| Formula | System | Method | Remark | q_Bader(F) with the core hole (hole charge included) [e] | Adsorbate's uptake of Bader electrons in response to core ionisation (overstates the charge transfer) |
|---|---|---|---|---|---|
| amorphous Al2O3 with a surface OH density of 7.2 nm⁻² | F atom (bonded to Cl; one of 2 alike) of intact adsorbed ClF3, at a coverage of 0.90/nm² | r2SCAN on r2SCAN+rVV10 geometries | one small patch, and a learned potential made the glass; the surface is metastable, as it has a lower form; at best metastable, as a reacted form is lower; less sure, as electrons probably drifted into a level that the hole pulls down | 0.10 | 0.37 |